PrK$_2$Cl$_5$ (#62) / r2SCAN+rVV10 / rms displacement u$_{rms}$ of K along [100] at T = 298 K: 0.152 Å / u$_{rms}$(K) along b at 298 K: 0.143 Å / K c-axis RMS displacement at 298 K: 0.158 Å / rms displacement u$_{rms}$ of Pr along [100] at T = 298 K: 0.124 Å / u$_{rms}$(Pr) along b at 298 K: 0.100 Å / Pr c-axis RMS displacement at 298 K: 0.111 Å
ScSeS (#12), at 600 K / r2SCAN / lattice contribution to the thermal conductivity along a within one grain of size 100 nm: 0.82 W m-1 K-1 / b-axis lattice thermal conductivity of a single 100 nm grain: 3.2 W m-1 K-1 / κ$_L$ ∥ c (within one 100 nm grain): 3.8 W m-1 K-1
LSO (#14), at 600 K / r2SCAN / κ$_L$,a: 1.8 W m-1 K-1 / κ$_L$,b: 2.6 W m-1 K-1 / lattice thermal conductivity κ$_l$ in the c direction: 2.1 W m-1 K-1
rubidium phosphate (#62) / r2SCAN / 1D u$_{rms}$(Rb) at 0 K: 0.051 Å / 1D u$_{rms}$(P) at 0 K: 0.045 Å / 1D u$_{rms}$(O) at 0 K: 0.070 Å